formula  symmetry  system  theory  remark  formation energy with Fermi level in mid gap [eV]  most stable charge with Fermi level in mid gap [e]
α-germanium monoselenide  Pnma  Li incorporated on the Ge sublattice (LiGe), using elemental reference phases for the atomic chemical potentials  rev-vdW-DF2 with HSE06 band edges  not checked against measurements  -1.34  -1